First-principles data

Crystal & Symmetry & Theory & Volume [Å³ per atom] \\
\hline
KSnS3 & P-1 & WC & 27.4 \\
Br$_6$PoRb$_2$ & I4/m, #87 & r2SCAN0+SOC & 36.6 \\